| crystal | symmetry | system | theory | remark | result |
|---|---|---|---|---|---|
| NbN | P-6m2 | dissolved Cd, rich limits set by the pure elements or spontaneous vacancies, ignoring other compounds | RPBE on r²SCAN geometries | the same calculation in r2SCAN missed its lab check; a structure wasn't relaxed in its final electronic state; this route is in doubt | equilibrium E_a for N-vacancy-assisted diffusion from the ground-state site, Nb-rich 8.59 eV; N-rich equilibrium activation enthalpy of diffusion via V_N, with its most stable site as the zero of energy 14.32 eV |
| tantalum nitride (TaN) | P-6m2 | Os in solid solution, element-rich limits at μ_i = μ_i(pure element) or where a vacancy formation energy reaches zero, other compounds neglected | r²SCAN | this method missed its lab check; may not be converged with the cell's size; this route is in doubt | equilibrium E_a for N-vacancy-assisted diffusion from the ground-state site, Ta-rich 8.70 eV; N-rich equilibrium activation enthalpy of diffusion via V_N, with its most stable site as the zero of energy 16.66 eV |
| titanium nitride (TiN) | Fm-3m | Ga in solid solution, element-rich limits at μ_i = μ_i(pure element) or where a vacancy formation energy reaches zero, other compounds neglected | PBEsol on r²SCAN geometries | the same calculation in r2SCAN missed its lab check | equilibrium E_a for N-vacancy-assisted diffusion from the ground-state site, Ti-rich 4.00 eV; N-rich equilibrium activation enthalpy of diffusion via V_N, with its most stable site as the zero of energy 11.62 eV |